Q: What does HSE06 hybrid DFT give for PtGeSe (Pca2₁, orthorhombic)?
A: The formation energy per atom is -0.67 eV per atom.